Compound & System & Functional & Remark & Harmonic wavenumber [cm-1] \\
\hline
α-cristobalite SiO2(101) with 4.9 single silanols per nm² & band of the bend of OH bonded to Hf (mixed with the torsion of OH bonded to Si; one mode per cell) at the reacting site after the step Hf-O-H* + HfCl4 → Hf-O-HfCl3* + HCl (earlier: HfCl4 binds at O-H and loses Cl as HCl, then H2O replaces the grafted group's Cl with OH, releasing HCl (three times)), 1.6 nm² cell & DFT-PBEsol & such values missed their lab check in r2SCAN+rVV10; the product may have lower forms & 490 \\